DFT results

C26H16Te2 (P2/c) by RS-DDH → theoretical minimum direct band gap 3.799 eV
KVCl6 (F-43m), -2% uniaxial strain along [111] by HSE06 → theoretical minimum direct band gap 1.999 eV, strain energy 0.330 meV per atom, uniaxial normal stress (compression negative) -0.159 GPa